First-principles data

Calculations on electrons in GeRuSe in Pmn21 with HSE06+SOC yield a maximum PF/τ at 300 K of 8.0 ×10¹⁰ W/(m K² s), a maximum PF/τ at 600 K of 24 ×10¹⁰ W/(m K² s) and a maximum PF/τ at 900 K of 45 ×10¹⁰ W/(m K² s).

With HSE06+SOC, we obtain for holes in ScGaF6 in Fm-3m a maximum PF/τ at 300 K of 37 ×10¹⁰ W/(m K² s), a maximum PF/τ at 600 K of 52 ×10¹⁰ W/(m K² s) and a maximum PF/τ at 900 K of 57 ×10¹⁰ W/(m K² s).

With HSE06+SOC, we obtain for CB electrons in scheelite LuNbO4 in #88 a maximum PF/τ at 300 K of 24 ×10¹⁰ W/(m K² s), a maximum PF/τ at 600 K of 37 ×10¹⁰ W/(m K² s) and a maximum PF/τ at 900 K of 39 ×10¹⁰ W/(m K² s).

Calculations on CB electrons in ordered Ba0.5Ca0.5O2 in #2 with r2SCAN+SOC yield a maximum PF/τ at 300 K of 5.5 ×10¹⁰ W/(m K² s), a maximum PF/τ at 600 K of 18 ×10¹⁰ W/(m K² s) and a maximum PF/τ at 900 K of 32 ×10¹⁰ W/(m K² s).

Calculations on electrons in BiCuOTe in P4/nmm with HSE06+SOC yield a peak thermoelectric power factor per relaxation time at 300 K for a thermopower magnitude of 100 μV/K or more of 13 ×10¹⁰ W/(m K² s).

With HSE06+SOC, we obtain for holes in CsSn2Cl5 in I4/mcm a maximum PF/τ at 300 K of 13 ×10¹⁰ W/(m K² s), a maximum PF/τ at 600 K of 16 ×10¹⁰ W/(m K² s) and a maximum PF/τ at 900 K of 16 ×10¹⁰ W/(m K² s).

Calculations on electrons in Ag3TaSe2S2 in Cmm2 with HSE06+SOC yield a maximum PF/τ at 300 K of 15 ×10¹⁰ W/(m K² s), a maximum PF/τ at 600 K of 25 ×10¹⁰ W/(m K² s) and a maximum PF/τ at 900 K of 26 ×10¹⁰ W/(m K² s).

With r2SCAN+SOC, we obtain for CB electrons in In2S in #157 (remark: The undoped crystal's own electrons and holes change the coefficient by 10 μV/K or more up to 10²⁰ per cm³ at 300 K, up to 10²⁰ at 600 K and up to 10²¹ at 900 K, and the second set's often at heavier doping and lower temperature too. Those values, of which some even have their sign reversed, hang on the overlap, and on giving electrons and holes the same relaxation time. r2SCAN can close a real gap. HSE06 gives these bands no gap) a maximum PF/τ at 300 K of 11 ×10¹⁰ W/(m K² s), a maximum PF/τ at 600 K of 30 ×10¹⁰ W/(m K² s) and a maximum PF/τ at 900 K of 38 ×10¹⁰ W/(m K² s).